Simulation summary

* monoclinic ordered Mg0.25Hg0.75O [Pm], at 2 GPa: PBE+D3(BJ) calculated energy gap 0.00 eV
* Ti2MnCo [P4/mmm]: DFT (LDA) calculated energy gap 0.00 eV